First-principles data

MACE-MPA-0 (machine-learned potential) predicts that rhombohedral Mn3MoO6 (manganese molybdenum oxide) (space group R-3, No. 148) has a modulus of rigidity (Hill average) of 45.71 GPa, an aggregate Young's modulus Y (VRH) of 122.9 GPa, a C11 of 211.5 GPa, a C12 of 109.3 GPa, a C13 of 97.13 GPa and a C33 of 163.7 GPa.

MACE-MPA-0 (machine-learned potential) predicts that orthorhombic Cu2TlAlSe4 (copper thallium aluminum selenide) (space group Ama2, No. 40) has a modulus of rigidity (Hill average) of 16.60 GPa, an aggregate Young's modulus Y (VRH) of 44.57 GPa, a highest zone-center phonon frequency of the computed cell of 317.4 cm-1, an energy relative to the I-42m ordering of 26.13 meV/atom, a VRH Poisson's ratio of 0.342 and a longitudinal wave speed cL in a polycrystal of 3.475 km/s.

PET-OMAD-S (machine-learned potential) predicts that CdPbAs2 (space group Amm2) has a modulus of rigidity (Hill average) of 13.77 GPa, an aggregate Young's modulus Y (VRH) of 37.44 GPa, a VRH Poisson's ratio of 0.360, a longitudinal wave speed cL in a polycrystal of 3.088 km/s, a transverse sound velocity vt of the polycrystalline aggregate of 1.446 km/s and a Debye temperature from elastic constants of 156.7 K.

MACE-MPA-0 (machine-learned potential) predicts that Rh2GeAs (space group Pmc21) has a modulus of rigidity (Hill average) of 65.78 GPa, an aggregate Young's modulus Y (VRH) of 172.8 GPa, a VRH Poisson's ratio of 0.314, a longitudinal wave speed cL in a polycrystal of 5.104 km/s, a transverse sound velocity vt of the polycrystalline aggregate of 2.659 km/s and a Debye temperature from elastic constants of 353.2 K.

PBEsol gives Cd3Be2S5 (space group Imm2) (on the lattice of Cd3Be2Se5) a modulus of rigidity (Hill average) of 25.81 GPa, an aggregate Young's modulus Y (VRH) of 62.43 GPa, a VRH Poisson's ratio of 0.209, a longitudinal wave speed cL in a polycrystal of 4.350 km/s and a transverse sound velocity vt of the polycrystalline aggregate of 2.637 km/s.

Measurements on ZrMo2 (Fd-3m) find a shear modulus of 66.1 GPa (C15 Laves, polycrystal, sample with 5% Mo, corrected for porosity, ultrasonic pulse-echo). EAM (force field) predicts that C15 ZrMo2 (space group Fd-3m) has a modulus of rigidity (Hill average) of 89.74 GPa, an aggregate Young's modulus Y (VRH) of 237.9 GPa, a C11 of 347.6 GPa, a C12 of 167.3 GPa, a C44 of 89.48 GPa and a VRH Poisson's ratio of 0.326.

MACE-MPA-0 (machine-learned potential) predicts that cubic intermetallic LiTiRhSn (space group F-43m, No. 216) has a modulus of rigidity (Hill average) of 58.91 GPa, an aggregate Young's modulus Y (VRH) of 156.0 GPa, a C11 of 194.0 GPa, a C12 of 124.2 GPa, a C44 of 83.65 GPa and a VRH Poisson's ratio of 0.324.

PET-OMat-S (machine-learned potential) gives monoclinic intermetallic CrFe4Ni3 (space group C2, No. 5) a modulus of rigidity (Hill average) of 65.19 GPa, an aggregate Young's modulus Y (VRH) of 166.8 GPa, a VRH Poisson's ratio of 0.280, a longitudinal wave speed cL in a polycrystal of 5.063 km/s, a transverse sound velocity vt of the polycrystalline aggregate of 2.801 km/s and a Debye temperature from elastic constants of 414.3 K.

PBEsol predicts that tetragonal Sb2InSn (space group P4/mmm, No. 123) has a modulus of rigidity (Hill average) of 23.76 GPa, an aggregate Young's modulus Y (VRH) of 62.83 GPa, a C11 of 92.38 GPa, a C12 of 64.01 GPa, a C13 of 19.14 GPa and a C33 of 141.2 GPa.

r2SCAN predicts that rhombohedral Mg2GaBiO6 (magnesium gallium bismuth oxide) (space group R3, No. 146) has a modulus of rigidity (Hill average) of 86.36 GPa, an aggregate Young's modulus Y (VRH) of 220.5 GPa, a C11 of 293.8 GPa, a C12 of 118.9 GPa and a C13 of 97.50 GPa.

PBEsol predicts that Cd4MgS4Te (space group Imm2) has a modulus of rigidity (Hill average) of 16.20 GPa, an aggregate Young's modulus Y (VRH) of 44.31 GPa, a VRH Poisson's ratio of 0.367, a longitudinal wave speed cL in a polycrystal of 4.072 km/s and a transverse sound velocity vt of the polycrystalline aggregate of 1.864 km/s.

PET-OMAD-S (machine-learned potential) gives orthorhombic Pb4SSeTe2 (space group Fmmm, No. 69) a modulus of rigidity (Hill average) of 21.95 GPa, an aggregate Young's modulus Y (VRH) of 56.81 GPa, a highest zone-center phonon frequency of the computed cell of 166.0 cm-1, an energy relative to the Pmmm ordering of -30.43 meV/atom, a VRH Poisson's ratio of 0.294 and a longitudinal wave speed cL in a polycrystal of 3.029 km/s.

PET-MAD-S 1.6 (machine-learned potential) gives triclinic Ag2CdGeSe2Te2 (space group P1, No. 1) a modulus of rigidity (Hill average) of 8.24 GPa, an aggregate Young's modulus Y (VRH) of 23.09 GPa, a VRH Poisson's ratio of 0.402, a longitudinal wave speed cL in a polycrystal of 2.971 km/s, a transverse sound velocity vt of the polycrystalline aggregate of 1.202 km/s and a Debye temperature from elastic constants of 130.9 K.

SevenNet-0 (machine-learned potential) gives tetragonal intermetallic WCo2Ni (space group P4/mmm, No. 123) a modulus of rigidity (Hill average) of 88.12 GPa, an aggregate Young's modulus Y (VRH) of 237.8 GPa, a C11 of 342.0 GPa, a C12 of 210.3 GPa, a C13 of 228.4 GPa and a C33 of 350.1 GPa.

MACE-MPA-0 (machine-learned potential) predicts that cubic Mn4Rh4Ir3PtSi4 (space group P-43m, No. 215) has a modulus of rigidity (Hill average) of 22.80 GPa, an aggregate Young's modulus Y (VRH) of 66.14 GPa, a C11 of 224.2 GPa, a C12 of 219.8 GPa, a C44 of 65.87 GPa and a VRH Poisson's ratio of 0.450.

r2SCAN gives tetragonal RbAgC2 (rubidium silver carbide) (space group P4/mmm, No. 123) a modulus of rigidity (Hill average) of 13.69 GPa, an aggregate Young's modulus Y (VRH) of 35.56 GPa, a C11 of 26.29 GPa, a C12 of 14.79 GPa and a C13 of 1.42 GPa.

SevenNet-0 (machine-learned potential) gives tetragonal ZrTi4N5 (zirconium titanium nitride) (space group I4/mmm, No. 139) a modulus of rigidity (Hill average) of 132.4 GPa, an aggregate Young's modulus Y (VRH) of 344.8 GPa, a C11 of 474.4 GPa, a C12 of 301.4 GPa, a C13 of 123.5 GPa and a C33 of 573.8 GPa.

PET-MAD-S 1.6 (machine-learned potential) predicts that CsRbZn2Bi2 (space group P4mm) has a modulus of rigidity (Hill average) of 8.53 GPa, an aggregate Young's modulus Y (VRH) of 21.40 GPa, a C11 of 35.37 GPa, a C12 of 7.42 GPa, a C13 of 9.06 GPa and a C33 of 16.41 GPa.

MACE-MPA-0+D3(BJ) (machine-learned potential) predicts that tetragonal Cs3ReO4 (cesium rhenium oxide) (space group I-42m, No. 121) (remark: doubtful: it relaxed to a cell whose proportions differ from the given one's by over 8%) has a modulus of rigidity (Hill average) of 8.33 GPa, an aggregate Young's modulus Y (VRH) of 22.86 GPa, a C11 of 61.54 GPa, a C12 of 25.34 GPa, a C13 of 23.43 GPa and a C33 of 27.57 GPa.

PET-OMat-S (machine-learned potential) predicts that LaCu2AsP (space group Cmmm) has a modulus of rigidity (Hill average) of 34.40 GPa, an aggregate Young's modulus Y (VRH) of 91.37 GPa, a highest zone-center phonon frequency of the computed cell of 273.1 cm-1, an energy relative to the Cmcm ordering of 0.834 meV/atom, a VRH Poisson's ratio of 0.328 and a longitudinal wave speed cL in a polycrystal of 4.423 km/s.

EAM (force field) predicts that monoclinic intermetallic CoPdTi2 (space group Pm, No. 6) (remark: doubtful: it relaxed to a cell whose proportions differ from the given one's by over 8%) has a modulus of rigidity (Hill average) of 35.77 GPa, an aggregate Young's modulus Y (VRH) of 98.95 GPa, a VRH Poisson's ratio of 0.383, a longitudinal wave speed cL in a polycrystal of 5.197 km/s, a transverse sound velocity vt of the polycrystalline aggregate of 2.263 km/s and a Debye temperature from elastic constants of 305.1 K.

PBEsol predicts that cubic lithium nitride (space group Pm-3m, No. 221) has a modulus of rigidity (Hill average) of 24.81 GPa, an aggregate Young's modulus Y (VRH) of 62.13 GPa, a C11 of 113.4 GPa, a C12 of 5.97 GPa and a C44 of 13.92 GPa.

MACE-MPA-0 (machine-learned potential) gives tetragonal NaLaSn2O6 (sodium lanthanum tin oxide) (space group P4/mmm, No. 123) a modulus of rigidity (Hill average) of 75.06 GPa, an aggregate Young's modulus Y (VRH) of 193.6 GPa, a C11 of 280.2 GPa, a C12 of 75.96 GPa, a C13 of 99.44 GPa and a C33 of 270.2 GPa.

PET-OMat-S (machine-learned potential) predicts that tetragonal intermetallic VFe6Ni7 (space group P4/mmm, No. 123) has a modulus of rigidity (Hill average) of 83.46 GPa, an aggregate Young's modulus Y (VRH) of 215.7 GPa, a C11 of 324.1 GPa, a C12 of 34.53 GPa, a C13 of 141.3 GPa and a C33 of 285.9 GPa.